First-principles data

When ordered BeGeP0.5Sb0.5As (C2) is calculated with DFT (r2SCAN), the average bond length from As to its 4 closest atoms is 2.365 Å and the average bond length from Sb to its 4 closest atoms is 2.516 Å.
When InGaAl4As6 (Cm) is calculated with hybrid DFT (HSE06), the average bond length from As to its 4 closest atoms is 2.489 Å.
When Li4H16As3PC4O12 (P1) is calculated with HSE06+D3, the average bond length from As to its 4 closest atoms is 1.746 Å.
We ran DFT (r2SCAN) on BaTiAsPO8 (P3) (remark: doubtful: two programs disagree under PBEsol) and found that its average bond length from As to its 4 closest atoms is 1.690 Å.
We ran DFT (r2SCAN) on AgGe2As3 (Cc) and found that its average bond length from As to its 4 closest atoms is 2.497 Å.
When In5SnSb2AsTe (P1) is calculated with DFT (r2SCAN), the average bond length from As to its 4 closest atoms is 2.671 Å.
We ran hybrid DFT (HSE06) on In3GaAl2AsP5 (Cm) and found that its average bond length from As to its 4 closest atoms is 2.491 Å and its average bond length from P to its 4 closest atoms is 2.473 Å.
When Al5As3PSb (Cm) is calculated with DFT (r2SCAN), the average bond length from As to its 4 closest atoms is 2.467 Å and the average bond length from P to its 4 closest atoms is 2.400 Å.
We ran DFT (r2SCAN) on ordered Ga0.5Al0.5P0.25Sb0.25As0.5 (Pm) and found that its average bond length from As to its 4 closest atoms is 2.467 Å and its average bond length from Sb to its 4 closest atoms is 2.610 Å.
When La2Cu4AsP3 (Amm2) is calculated with DFT (r2SCAN), the average bond length from As to its 4 closest atoms is 2.469 Å.
When Li2Cu2In8As3PS8 (Pm) is calculated with DFT (r2SCAN), the average bond length from As to its 4 closest atoms is 2.599 Å and the average bond length from P to its 4 closest atoms is 2.532 Å.
We ran hybrid DFT (HSE06) on In3GaAl2As6 (Cm) and found that its average bond length from As to its 4 closest atoms is 2.549 Å.
When ordered In0.5Al0.5As0.125P0.625Sb0.25 (P1) is calculated with hybrid DFT (HSE06), the average bond length from As to its 4 closest atoms is 2.507 Å.
We ran DFT-PBEsol on In5NAsP2Sb (Pm) and found that its average bond length from As to its 4 closest atoms is 2.597 Å and its average bond length from P to its 4 closest atoms is 2.536 Å.
When InGa4AlAs2N4 (P1) is calculated with DFT (r2SCAN), the average bond length from As to its 4 closest atoms is 2.477 Å.
When Ga2In8As3PSb6 (Pm) is calculated with DFT (r2SCAN), the average bond length from As to its 4 closest atoms is 2.683 Å and the average bond length from P to its 4 closest atoms is 2.624 Å.
We ran DFT (r2SCAN) on Ga3Al2AsNP3 (C2221) and found that its average bond length from As to its 4 closest atoms is 2.454 Å.
When In6GaAs2PSb4 (Cm) is calculated with DFT (r2SCAN), the average bond length from As to its 4 closest atoms is 2.650 Å and the average bond length from P to its 4 closest atoms is 2.565 Å.
We ran DFT (r2SCAN) on Al3GaSb2As2 (Cmm2) and found that its average bond length from As to its 4 closest atoms is 2.503 Å.